{"compound": "Zr₃Ir₂NiZnAl₂(010)", "space_group": "Amm2", "system": "6.1 Å thick film", "method": "MACE-MPA-0 (machine-learned potential)", "E_surf [J/m²]": 2.01}
{"compound": "Th₂S₂SeH₂", "system": "Bi replacing Se in a sheet, 1-in-4 replacement", "method": "optB86b-vdW", "total spin magnetic moment of the cell [Bohr magnetons]": 1, "largest local magnetic moment (spin contribution) [Bohr magnetons]": 0.281}
{"compound": "NbAu2", "space_group": "P6/mmm", "method": "AM05", "DOS within ~0.4 eV of EF [states/eV per atom]": 0.373}
{"compound": "TiAg2Cu3Al4", "space_group": "Cm", "system": "(010) surface, 4.1 Å film", "method": "HSE06", "calculated band gap Eg [eV]": 0.00}
{"compound": "Ag₃PSe₄", "space_group": "Pmn2₁", "method": "r²SCAN", "E_f [eV/atom]": -0.16}
{"compound": "Co₂NiTe₆", "space_group": "P3̄1m", "method": "LDA", "C44 [GPa]": 27.34, "isotropic Poisson ratio (VRH)": 0.309}
{"compound": "WVO4", "space_group": "P-421m", "system": "(001) surface, 11.1 Å film", "method": "r²SCAN", "average nearest-neighbor distance [Å]": 1.884, "film thickness measured between the outermost atomic centers [Å]": 10.42, "smallest interatomic separation [Å]": 1.825}
{"compound": "ordered Ge₁.₅Si₁.₅N₄", "space_group": "P6̄", "system": "neutral F interstitial defect, 28 atoms/cell", "method": "r²SCAN", "remark": "doubtful: a missing or small moment may come from starting with too little spin, or none", "maximum change in position of a host atom [Å]": 0.400}
{"compound": "LaIrSiN", "space_group": "P4/nmm", "method": "HSE12s+SOC", "DOS within ~0.4 eV of EF [states/eV per atom]": 0.251}
{"compound": "YClBr₂", "space_group": "C2/m", "system": "2D sheet, 1-layer slab", "method": "LDA", "EA [eV]": 3.89}
{"compound": "Pd₃Ni(0001)", "space_group": "P6₃/mmc", "system": "6.6 Å thick film", "method": "PBEsol+DMFT", "max. long-lived d moment (PM state) [Bohr magnetons]": 0.924, "max. instantaneous d moment [Bohr magnetons]": 1.047}
{"compound": "MgCu2In", "system": "(110) film, about 11 Å thick, with Au for the outermost Cu", "method": "r²SCAN", "E_vac − EF [eV]": 4.18}
{"compound": "TaNbW2", "space_group": "Pmmm", "method": "r²SCAN", "unit-cell edge length a [Å]": 3.229, "cell length b [Å]": 4.548, "lattice constant c [Å]": 4.581}
{"compound": "Cu₄ScInAl₂Se₈", "space_group": "Amm2", "method": "r²SCAN", "mean interatomic distance between indium and its 4 nearest neighbouring atoms [Å]": 2.620}
{"compound": "TiCu4ZnAl2", "space_group": "P4/mmm", "method": "r²SCAN+D3(BJ)-ATM", "DOS within ~0.4 eV of EF [states/eV per atom]": 0.389}
{"compound": "TaNb₂Si₂(100)", "space_group": "P4/mbm", "system": "13.4 Å thick film", "method": "LDA", "E_vac − EF [eV]": 4.52}
{"compound": "RbAuC₂", "space_group": "P4/mmm", "system": "neutral Cu interstitial defect, 32 atoms per supercell, pure elements as reference", "method": "PBEsol", "ΔEf [eV]": 1.39}
{"compound": "Pt₃Al", "space_group": "Pm3̄m", "system": "Ti replacing Pt, doped with 16.7% titanium", "method": "r²SCAN", "mean distance between the dopant and its 12 nearest neighbours [Å]": 2.767, "lattice volume change on a per-atom basis [%]": 1.446}
{"compound": "MgHg2Zn2Te5", "space_group": "I-4m2", "method": "PBEsol", "V/N [Å3/atom]": 31.6}
{"compound": "Cu3Au-type TiPt₃", "method": "PET-MAD-S 1.6 (machine-learned potential)", "E_f [eV/atom]": -0.92}
{"compound": "LiAcSbH", "space_group": "P3m1", "system": "neutral Ac vacancy, 32 atoms/cell", "method": "HSE06", "calculated widest DOS gap near the Fermi level EF [eV]": 1.431, "calculated HOMO-LUMO gap [eV]": 0.000, "total spin magnetic moment of the cell [Bohr magnetons]": 0.997, "largest local magnetic moment (spin contribution) [Bohr magnetons]": 0.283}
{"compound": "Cd₄HgS₄Se", "space_group": "P1", "system": "Sb replacing S (site 4 of 4), 1-in-16 replacement", "method": "r²SCAN+D3(BJ)-ATM", "remark": "doubtful: the moment doesn't fit the electron count, so bands are partly filled on this k-mesh", "total spin magnetic moment of the cell [Bohr magnetons]": 0.673, "largest local magnetic moment (spin contribution) [Bohr magnetons]": 0.161}
{"compound": "CoI3", "space_group": "R-3", "system": "sheet, 2 layers", "method": "rVV10", "calculated direct band gap [eV]": 0.742}
{"compound": "Mg2La3Al7", "space_group": "R-3m", "method": "HSE12s+SOC", "DOS within ~0.4 eV of EF [states/eV per atom]": 0.338}
{"compound": "omega-phase titanium(101̄1)", "system": "20.5 Å thick film", "method": "SG4", "DOS within ~0.2 eV of EF [states/eV per atom]": 1.229}
{"compound": "Ta₂Nb₅(110)", "space_group": "I4/mmm", "system": "4.6 Å thick film", "method": "r²SCAN", "E_surf [J/m²]": 2.34}
{"compound": "barium magnesium fluoride (BaMgF₄)", "system": "(010) slab, roughly 7 Å in thickness, outermost F sites occupied by Cl", "method": "HISS", "ionisation energy [eV]": 7.51}
{"compound": "RhPtPd₄", "system": "(001) slab, slab thickness of about 13 Å, indexed in the ordered cell, Pd atoms nearest the surface replaced with Ag", "method": "HSE06", "DOS within ~0.2 eV of EF [states/eV per atom]": 0.490, "spin polarisation near the Fermi level [%]": -60.42, "largest local magnetic moment (spin contribution) [Bohr magnetons]": 1.679}
{"compound": "stibnite (antimony sulfide)", "system": "2D sheet, 1-layer slab", "experiment": "bulk Sb2S3 (Pnma): smallest direct gap = 1.72 eV (single crystal, optical absorption)", "method": "HSE06@PBE", "calculated direct band gap [eV]": 2.151}
{"compound": "Mo₂ReSe₆", "space_group": "Cm", "system": "2D sheet, 1-layer slab", "method": "r²SCAN+SOC", "DOS within ~0.2 eV of EF [states/eV per atom]": 0.464}
{"compound": "Sn₂SiGeO₈", "space_group": "C2", "system": "neutral Ge on the Sn site, 24 atoms/cell", "method": "r²SCAN", "mean outward NN displacement Δr around the defect [Å]": -0.197, "maximum change in position of a host atom [Å]": 0.219}
{"compound": "MgCd5Hg2Se8", "space_group": "Cm", "method": "r²SCAN", "conduction-band effective mass [m_0]": 0.07}